DFT results

Compound & Space group & System & Method & Remark & Result \\
\hline
alpha-Al$_2$O$_3$ & - & interstitial copper paired with magnesium at the aluminum position (Cu$_{i}$–Mg$_{Al}$), charge +1, spin 1/2, about C1 symmetry, nucleus: O with 4 Al at 1.91 to 2.11 Å and 1 Cu at 1.96 Å, 1.96 Å from the atom with the most spin & r2SCAN on HSE06 geometries & in a test radical the isotropic part was over 25% off the all-electron value & isotropic ¹⁷O hyperfine coupling a -32.8 MHz; axial ¹⁷O hyperfine coupling b (A∥ = a + 2b) -14.8 MHz \\
monoclinic HfO2 & P21/c & F on O's site next to Sc on Hf's site, charge -1, spin 1/2, on the O site with 3 Hf at a mean 2.08 Å, about C1 symmetry, nucleus: O with 4 Hf at 2.12 to 2.28 Å, 2.13 Å from the atom with the most spin & PBEsol on HSE06 geometries & - & isotropic ¹⁷O hyperfine coupling a -1.15 MHz; axial ¹⁷O hyperfine coupling b (A∥ = a + 2b) -6.01 MHz; quadrupole coupling eQVzz/h of ¹⁷O 0.30 MHz; net spin on the atom (in its Voronoi cell) 0.077 electrons \\
baddeleyite (ZrO$_2$) & - & yttrium at the zirconium position paired with fluorine at the oxygen position (Y$_{Zr}$–F$_{O}$), charge +1, spin 1/2, on the O site with 3 Zr at a mean 2.09 Å, about C1 symmetry, nucleus: O with 3 Zr at 2.07 to 2.18 Å, 2.59 Å from the atom with the most spin & DD-PBE0 on HSE06 geometries & - & isotropic ¹⁷O hyperfine coupling a -18.6 MHz; axial ¹⁷O hyperfine coupling b (A∥ = a + 2b) -21.4 MHz; quadrupole coupling eQVzz/h of ¹⁷O -2.10 MHz; net spin on the atom (in its Voronoi cell) 0.130 electrons \\